Calculated properties

Ti2TlC MAX phase, wavelength: 633, thickness: 10; r2SCAN; chroma C*: 7; share of sunlight that a flat surface absorbs: 46 %; transmittance of daylight through a film 10 nm thick: 22 %; width of the hyperbolic range of photon energy: 0.00 eV; contrast of the reflectance between polarisations at 633 nm: 0 points
sodium tetrafluoroborate [I-4, tetragonal]; r2SCAN+rVV10; density: 2.68 g/cm³; cohesive energy: 4.99 eV/atom; vs lab value: NaBF4 (ferruccite, Cmcm): density = 2.507 g/cm³ (calculated from X-ray cell)
PbB2O2F4 [P1, triclinic]; r2SCAN; electronic permittivity: 2.63; lowest optical vibration at Γ: 65 cm⁻¹; highest vibration at Γ, with the longitudinal shift: 1296 cm⁻¹; mean frequency of the polar vibrations: 98 cm⁻¹
Zr2ONCl2 [R3m, rhombohedral]; r2SCAN+rVV10; density: 4.52 g/cm³; energy above competing phases: 71 meV/atom; cohesive energy: 6.17 eV/atom; states at Fermi level: 0.33 per eV per atom